formula & space group & system & theory & remark & result \\
\hline
a-SiC:H with 42 at.% H (modeled as Si40C44H60) & - & one Xe atom, at one cell's bottleneck, centred 1.04 Å from the nearest atom of the undisturbed glass, closest contact Xe to H 2.36 Å & r²SCAN+rVV10 & the glass is a bond-switching model; the top is approximate, as no saddle converged & diffusion jump length λ 6.8 Å; max. net displacement of a matrix atom in the diffusion jump 0.7 Å; E_m of that single hop from its higher-energy site (coarser settings) 1.67 eV; E_m of that single hop from its lower-energy site (coarser settings) 3.68 eV \\
MgO & Fm-3m & interstitial Mn & r2SCAN meta-GGA & this charge state isn't settled & Q_Bader(Mn), q = +2 1.04 e \\
non-crystalline HfO2 with 6.7 surface OH groups per square nanometer & - & reaction C4H7O2* + H* → C3H8 + CO2* at a full inhibitor layer of butanoic acid (bound by nPrCOOH + OH* → C4H7O2* + H2O; 5.0 per nm²), 1.19 nm² cell & ωB97M-V//r²SCAN+rVV10 & r2SCAN+rVV10 missed its lab check on layers' densities and losses; a product that is written as adsorbed lies loose; one patch of a glass that a learned potential made; other bonds change too & ΔE_rxn to the adsorbed products 1.50 eV; ΔE_rxn to the separated products 2.00 eV; energy cost of desorbing the volatile by-product 0.51 eV \\
Si(110), with one F on each top Si atom & - & etch step (*Si)SiF3 + HF(g) → *SiH + SiF4(g) (HF breaking the last Si-Si back bond; once the site has reacted with 2 F2), 1.25 nm² cell & RPBE//r²SCAN+rVV10 & r2SCAN+rVV10 missed its lab check on barriers; a higher saddle may lie on the way; a lower path may exist; may include the relief of strain in an etched pit & E(TS) − E(adsorbed products) 5.24 eV \\